DFT results

SrMg3Se4 (space group Pm-3m, no. 221) | PBEsol | highest Gamma-point phonon wavenumber of the calculated cell 245.6 1/cm | energy relative to the composition-weighted average of MgSe and SrSe in their Fm-3m forms 135.3 meV per atom
Hf3ZrS4Se4 (space group P3m1), sheet, 2 layers | LDA (remark: doubtful) | E_vac − E_VBM 5.9 eV
pyrite-type OsS2, Cl replacing S, 1 out of 32 | r²SCAN | lattice parameter a 5.647 Å | average nearest-neighbor distance at the 4-coordinate dopant site 2.449 Å | change in average atomic volume 0.446 %
Nb3W (space group Fm-3m), (110) surface, 6.9 Å film | PBE | surface formation energy 2.4 J/m²
Fe2P-type Pd2Ge(10-10) surface, 5.8 Å slab | LDA | calculated energy band gap 0.0 eV
WSSe (space group P3m1), As substituting for S (site 2 of 4), 1 in 12 | r²SCAN+D3(BJ) | lattice parameter a 3.245 Å | c 25.24 Å | average nearest-neighbor distance at the 3-coordinate dopant site 2.539 Å | change in average atomic volume -0.168 %
ordered Zr0.5Ti0.5Si (space group Pmc21, no. 26) | PBEsol | lattice parameter a 3.699 Å | lattice parameter b 5.137 Å | c 6.737 Å
TiVGe4 (space group F222) | r²SCAN | volume 15 Å^3/atom